Computed values

crystal & symmetry & system & functional & remark & result \\
\hline
fragmentation of gas-phase Ru(CO)$_4$(OH$_2$)⁺ to CO⁺ and neutral Ru(CO)$_3$(OH$_2$) & - & - & ωB97M-V//ωB97X-D3(BJ) & not checked against measurements & energy change on dissociation at 0 K 8.50 eV \\
(111) face of TiN with a full O adlayer, one-third H-capped, occupying the positions of the missing next N layer & - & C atom (in C4HF5, which has no bond to the surface; bonded to H and 2 C) of reacted hexafluorobutadiene (split into C4HF5 (with H from the slab, with no bond to the surface) and HF (with H from the slab, with no bond to the surface)), coverage 1.08 per nm² & PBEsol ΔSCF on r2SCAN+rVV10 geometries & its lab check passed, but had no case like this; an idealized termination; other products may be lower; a charge-transfer final state, so the main line may lie higher & C 1s XPS peak position on a Fermi-referenced binding-energy scale calibrated with one measured line 284.91 eV \\
dissociation of adsorbed SiBrCl$_3$ to adsorbed SiBrCl$_2$ and Cl on Sc/Si-terminated ScSi(010) (unit cell with c < a < b) & - & - & harmonic transition-state theory on rev-vdW-DF2 & this method missed its lab check on barriers; the program warned about an electronic state; it probably has a faster way to split; no saddle, as the path falls straight to the products; a reactant or product has no intact minimum & log₁₀(k_−1/s⁻¹), reverse step, per site with θ = 1 for each reacting adsorbate, T = 300 °C -21.7 \\
Sc$_2$Pt & Pnma, no. 62 & r2SCAN structure, axes b < a < c & PBEsol + Boltzmann transport with a constant mean free path & not checked against measurements & three-axis-averaged transverse orbital Δρ/ρ(0) at Bℓ = 100 T nm (ℓ the mean free path) 2.5 %; three-axis-averaged transverse orbital Δρ/ρ(0) at Bℓ = 1000 T nm (ℓ the mean free path) 56 %; longitudinal orbital MR ratio [ρ(B) − ρ(0)]/ρ(0) at Bℓ = 100 T nm, three-axis mean 0.97 %; longitudinal orbital MR ratio [ρ(B) − ρ(0)]/ρ(0) at Bℓ = 1000 T nm, three-axis mean 17 % \\
alpha-Al$_2$O$_3$ & R$\bar{3}$c, no. 167 & substitutional Cl impurity at the O site paired with a substitutional C impurity at the Al site, charge +2, C1 symmetry, local vibrational mode: the 3rd highest of 3, mostly of atoms other than the defect's C & RPBE at r2SCAN's lattice & its lab check passed, but had no case like this & harmonic wavenumber ν̃ 1057 1/cm \\
bare Cu(111) slab & - & reaction [C5H7O2]* + Hf(NEtMe)4 → NEtMe* + [C5H7O2]Hf(NEtMe)3* (Hf(NEtMe)4 = tetrakis(ethylmethylamido)hafnium) at a full inhibitor layer of acetylacetone (enol) (bound by Hacac → C5H7O2* + ½ H2; 2.7 per nm²), less one molecule per cell,, 1.48 nm² cell, gas at 10 Pa & transition-state theory on optB88-vdW//r2SCAN+rVV10 & not checked against measurements; from a constrained structure, not a true saddle; with estimated vibrations & Arrhenius activation energy E$_a$ with the adsorbed state as initial state, T = 250 °C 0.06 eV; log10[k(250 °C)/s⁻¹] for the adsorbed precursor state reacting 11.9; log10 of the forward turnover frequency in s⁻¹ at 250 °C, neglecting the reverse reaction 4.1 \\
the reaction C2H2* → 2 CH* on Co/Si-terminated CoSi(100) & - & - & optB88-vdW//rev-vdW-DF2 & the same calculation in rev-vdW-DF2 missed its lab check & E$_{TS}$ − E$_{IS}$, with the adsorbed reactant as initial state 1.35 eV; TS energy vs. gas-phase reactant -0.58 eV \\
the gas-phase reaction SiCl(NMe2)3 → SiCl(NMe2)2 + NMe2 & - & - & PBE0-D3(BJ) & not checked against measurements & BDE at 298 K 387.7 kJ/mol; reaction entropy at a temperature of 298 K and a pressure of 1 bar 196 J/(mol K) \\
amorphous WO$_3$ with 4.1 × 10¹⁴ OH/cm² (model of W native oxide) & - & reaction O-H* + Ru(EtCp)2 → O-Ru(EtCp)* + EtCpH (Ru(EtCp)2 = bis(ethylcyclopentadienyl)ruthenium) at a full inhibitor layer of (dimethylamino)trimethylsilane (bound by SiMe3(NMe2) + H* → SiC3H9* + C2H7N; 2.7 per nm²), less one molecule per cell,, 1.46 nm² cell, gas at 10 Pa & transition-state theory on HSE06-D3(BJ)//r2SCAN+rVV10 & not checked against measurements; no saddle was found; one patch of a glass that a learned potential made; the products lie above the transition state; with estimated vibrations & log10 of the reaction probability per impingement at T = 250 °C -27.6 \\
a free-standing (101) film of 12 cation layers cut from polar orthorhombic (Pca21) HfO2 & - & polar axis c, bare & r2SCAN+rVV10 & not checked against measurements; includes the effect of the field from its faces' net charge; it may have no barrier to the lower form; only metastable & surface excess energy per unit area relative to the parent crystal, averaged over both sides 2.519 J/m2; ΔE vs. bulk monoclinic (P21/c) 521.6 meV per cation; E$_{rel}$ with respect to the lowest minimum located for this film 48 meV per cation \\
gaseous PhNHMe⁺ & - & doublet, cation of: N-methylaniline & ωB97X-D3(BJ) & - & shortest C–H bond 1.091 angstrom; maximum C–H bond length 1.100 angstrom; shortest N–C bond 1.331 angstrom; maximum N–C bond length 1.460 angstrom; internuclear distance of the N–H bond 1.013 angstrom; length of the shortest C-C bond 1.375 angstrom \\
α-quartz SiO$_2$(0001) surface with 9.7 geminal OH groups per nm² & - & etch step (*O)2SiF2 + SF4(g) → (*O)SiF3 + *OSF3 (SF4 breaking the Si-O back bond), 1.44 nm² cell & r2SCAN+rVV10 & - & length of the newly formed Si–F bond in the product 1.57 angstrom; length of the newly formed O–S bond in the product 1.80 angstrom \\
Si–H bond cleavage in the silicon cluster model Si(SiH$_3$)(OH)$_2$-H by OH⁻ in aqueous solution & - & 3 further explicit waters, etchant at 1 mol/L, associative path & r2SCAN-D4/SMD//B3LYP-D4 & this method missed its lab check & relative Gibbs energy of the post-reaction complex (25 °C, separated reactants as zero) -108.8 kJ/mol \\
periodic anatase TiO$_2$/ZrO$_2$ (100) heterostructure & - & 2 and 1 cation planes in turn, stress-free, space group C2/m, the ideal anatase cell's axes & DFT (PBEsol) & the same calculation in PBEsol on the r2SCAN+rVV10 structure missed its lab check & clamped-ion permittivity ε$_∞$,a 6.14; bb component of the electronic dielectric tensor 5.97; optical permittivity ε$_∞$ along c 5.64 \\
K$_3$Au$_5$Tl & Imma, no. 74 & r2SCAN structure, axes a < c < b & hybrid DFT (HSE06) & - & resistivity–mean free path product for transport along a, constant-λ approximation 31.2 ×10⁻¹⁶ Ω m²; ρ₀λ product along b (constant mean free path approximation) 54.5 ×10⁻¹⁶ Ω m²; c-axis ρ₀λ figure of merit in the constant-mean-free-path approximation 43.9 ×10⁻¹⁶ Ω m²; ρλ product (constant mean free path, from the direction-averaged conductivity) 41.0 ×10⁻¹⁶ Ω m² \\
InGaZnO$_4$ & P2/m, no. 10 & substitutional Co impurity at the Ga site, with its cations ordered, in its lowest form at each charge & DD-r2SCAN & the spin is unsure; not checked against measurements & trap level E$_t$ − E$_v$ (+/0) 0.66 eV; ∂(ε(+1/0) − E$_{VBM}$)/∂P 3 meV/GPa; linear pressure coefficient of E$_{CBM}$ − ε(+1/0) 20 meV/GPa \\
In-Zn-O in the amorphous phase (In:Zn at. ratio 2:1) & - & H atom (neighbours Zn at 1.56 Å (which has 3 O), In at 1.99 Å (3 O), In at 2.36 Å (5 O); nearest O at 2.53 and 2.54 Å) at an O vacancy holding one H (charge -1; as H on metal; the missing O was bonded to 3 In and 1 Zn; nearest metals In at 1.8 Å, In at 2.0 Å, Zn at 2.1 Å, In at 3.2 Å and In at 3.4 Å) & DFT (r2SCAN) & such values missed their lab check, which had only other elements; a learned potential made the glass; it may ionize in a larger cell; metals trap two of the electrons, and in HSE06 such forms are almost never as stable as charge +1; includes a lasting rearrangement of the glass & C_Q(²H) 0.062 MHz; asymmetry parameter of the nuclear quadrupole interaction 0.59 \\
the aqueous cleavage of the Ga-O bond of [Ga(OH)3-OSi(OH)3]⁻ (a cluster model of a silicate of Ga) by F⁻ & - & 3 further explicit waters, etchant at 1 mol/L, a path on which the metal first binds the new group & PBE0-D3(BJ)/SMD//B3LYP-D4 & this method missed its lab check; continuum solvation is poor at so high a charge; the metal has fewer neighbors than in many solids, so may react far more easily than its film; the metal may hold too few waters; ωB97M-V's barriers on metals are below measured ones; forms with a further bridge, which can be much lower, were left out & Δ‡G at 25 °C (greatest increase from the reactants or any preceding local minimum) 59.1 kJ/mol; per-bond log10 TST rate (rate in s⁻¹) for 1 M etchant at T = 25 °C 2.4 \\
MoP & P$\bar{6}$m2, no. 187 & suspended 0.83 nm diameter [2$\bar{1}$$\bar{1}$0]-oriented nanowire, 12 atoms per repeat, as Mo6P6 & PBEsol on rescaled r2SCAN geometries & this method missed its lab check on elements' work functions & electron work function 4.22 eV \\
Si-substituted InGaZnO$_4$ (R3m, 25% of the In sublattice, 3.1×10²¹ cm⁻³) & - & crystal with Ga and Zn in separate layers, periodic array of neutral dopants, at the undoped r2SCAN lattice, no spin-orbit coupling & LAK on r2SCAN geometries & not checked against measurements & E$_F$ − E$_C$ 1.894 eV \\
a-SiCN:H (39 at.% H, Si$_{36}$N$_{22}$C$_{28}$H$_{54}$) & - & reaction Si-CH3 + H2 → Si-H + CH4 of one molecule with one Si-CH3 bond, mean over 3 typical bonds & r2SCAN+rVV10 & barely checked against measurements; the glass is a bond-switching model; probably about 0.2 eV too low, to judge by coupled cluster on molecules & E(TS) − E(free molecule) − E(empty glass) 2.81 eV; activation energy E$_a$ from the lowest-energy pre-reaction state at the bond 2.93 eV \\
Si (Fd-3m) doped with 1.56 at.% substitutional Bi (7.7×10²⁰ cm⁻³) & - & periodic array of neutral dopants, at the undoped r2SCAN lattice, no spin-orbit coupling & LAK on r2SCAN geometries & not checked against measurements & conduction band edge shift ΔE$_c$ on doping (lowest split level) -0.094 eV; fraction of conduction-band-edge spectral weight in the lowest of the split levels 85 %; conduction band edge shift ΔE$_c$ on doping (second-lowest split level) 0.068 eV; CB-edge spectral weight in the 2nd-lowest split level 9 % \\
the reaction CH3C(C)C(CH)CH2* → CH3C(C)C(C)CH2* + H* on Ru(10-15) & - & - & harmonic transition-state theory on rev-vdW-DF2 & this method missed its lab check on barriers & log₁₀(k_−1/s⁻¹), reverse step, per site with θ = 1 for each reacting adsorbate, T = 300 °C 5.6 \\
amorphous Si2N2O & - & reaction Si-O + HF → Si-F + H-O of one molecule with one Si-O bond, at one 1.63 Å bond picked for a low transition state, with the attacked Si bonded to 3 O and 1 N, and the leaving O to 2 Si at an angle of 120° to the bond & r2SCAN+rVV10 & a learned potential made the glass & computed band gap at Γ of the host cell before the molecule is added 4.11 eV; computed E$_g$(Γ) of the cell in the reactant complex 4.12 eV \\
W(110)/amorphous HfO$_2$/W(110) with an excess of 6.2 O atoms nm⁻² & - & W atom (bonded to 1 O at 2.10 Å, 8 W at 2.52 to 3.20 Å and 1 Hf at 2.92 Å; 0.3 Å into the electrode from the electrode's outer plane) in a stack & LAK ΔSCF on r2SCAN geometries & atoms' shifts narrowly missed their lab check; one small model of the interface; the stack has a lower, rebuilt form & Fermi-level-referenced W 4f7/2 binding energy (calibrated with one measured line) 30.83 eV; ΔBE (W 4f, vs. electrode-interior mean) -0.33 eV \\
non-crystalline In–Ga–Zn oxide with [In]:[Ga]:[Zn] = 1:3:2 & - & Ga atom (neighbours O at 1.79, 1.82, 1.85 and 1.89 Å; nearest metal Ga at 3.08 Å; 3.15 Å from the defect) at interstitial H (charge 0; as H on metal; nearest metals Zn at 1.8 Å, Ga at 2.4 Å, Ga at 2.6 Å, Ga at 3.1 Å and Ga at 3.3 Å) & LAK on r2SCAN geometries & a learned potential made the glass; this form is never the stable one in HSE06 & s contribution to the local spin moment in the PAW sphere -0.002 electrons; α minus β p-electron population in the atom's PAW sphere -0.002 electrons; d spin density integrated over the atom's PAW sphere 0.002 electrons \\
orthorhombic-phase Hf$_{0.5}$Zr$_{0.5}$O$_2$ with TiN(111) top and bottom electrodes and 5.6 O atoms added per nm² & - & Hf atom (bonded to 6 O at 2.04 to 2.25 Å; 2.0 Å from the defect's centre; 5.4 Å into the orthorhombic Hf0.5Zr0.5O2 from the electrode's outer plane that the polarization points away from) at an O vacancy (3.8 Å into the orthorhombic Hf0.5Zr0.5O2 from the electrode's outer plane that the polarization points away from) in a stack & DFT (r2SCAN) & one small model of the interface; the oxide has a head-to-head domain wall & ground-state Bader charge of Hf 2.44 e \\
polar orthorhombic (Pca21) ZrO2 with Mn on 9.38% of the cation sites and compensating vacancies on 4.69% of the O sites & - & stress-free, one quasi-random Zr29Mn3O61 cell, uniform polarization reversal through the tetragonal structure & DFT (PBEsol) & the same calculation in r2SCAN+rVV10 missed its lab check; a more distorted form of the stress-free polar phase is lower; probably an upper bound; an electronic state is unsure; the tetragonal structure is no minimum here, so the path may pass by others; real films switch at far lower fields & intrinsic coercive field from max. dE/dP along the path, forward switching 4.9 MV/cm; intrinsic switching field from the maximum slope of the energy path, backward 3.4 MV/cm \\
wurtzite ZnO doped with 16.7% Mg on the cation sites & - & (0001) film at -3% biaxial strain, one quasi-random Zn40Mg8O48 cell, single domain & DFT (PBEsol) & not checked against measurements & stiffness coefficient C11 206 GPa; stiffness coefficient C12 131 GPa; stiffness coefficient C13 118 GPa; stiffness coefficient C33 267 GPa; stiffness coefficient C44 31 GPa \\
bare Mo(110) slab & - & MoO2Cl2 adsorbed on a full inhibitor layer of 1-hexyne (bound by BuCCH → C6H9* + ½ H2; 5.9 per nm²), 1.54 nm² cell & r2SCAN+rVV10 & not checked against measurements & adsorption energy of the intact molecule, negative when bound -0.46 eV \\
V_Si near the SiO$_2$/Si(110) interface & - & 6.7 Å into the Si from interface 1, at a site bonded to 4 Si & DFT (r2SCAN) & one site in one model; one charge is only metastable; a nearby site is lower; a lower state of another sort isn't counted; the same calculation in HSE06 missed its lab check & thermodynamic transition level ε(+2/+1) relative to the Si valence band maximum -0.34 eV \\
gas-phase dissociative electron attachment e⁻ + ZnMe(vinyl) → ZnMe⁻ + C2H3 & - & - & r2SCAN-D4//ωB97X-D3(BJ) & not checked against measurements & thermochemical threshold at 0 K 2.52 eV \\